Simulation summary

According to transition-state theory on ωB97M-V//r2SCAN+rVV10 (no better than guessing on published processes), the initial uptake of tricarbonyl(1,3-cyclohexadiene)ruthenium with no inhibitor on H/Si(100)-(2×1) (1 H per dimer atom) vs a-SiO2 (OH density 4.1 nm⁻²) (precursor at 10 Pa) (remark: r2SCAN+rVV10 missed its lab check on sticking probabilities; first steps on ideal surfaces, not a film's selectivity; one patch of a glass that a learned potential made; the limits are for a further step that takes 1 s or no time; the slab has a lower form; this approach missed its lab check on selectivity; uptake on SiO2 may be too low) has a lower limit of log10 of the uptake rate on H-terminated Si over that on SiO2 (150 °C) of -11.5, a lower limit of log10 of the uptake rate on H-terminated Si over that on SiO2 (250 °C) of -9.2, a lower limit of log10 of the uptake rate on H-terminated Si over that on SiO2 (350 °C) of -7.4, a upper limit of log10 of the uptake rate on H-terminated Si over that on SiO2 (150 °C) of -3.8, a upper limit of log10 of the uptake rate on H-terminated Si over that on SiO2 (250 °C) of -3.1 and a upper limit of log10 of the uptake rate on H-terminated Si over that on SiO2 (350 °C) of -2.6.